DFT results

| compound | space group | system | functional | electronic density of states near the Fermi level (within about 0.4 eV) [states/eV per atom] |
|---|---|---|---|---|
| CoIn5 | I4/mcm | - | MS-B86bl | 0.482 |
| Ca2TaIr4Si3 | P-4m2 | neutral Si-on-Ir antisite (site 1 of 3), 30-atom cell | r2SCAN+rVV10 | 0.491 |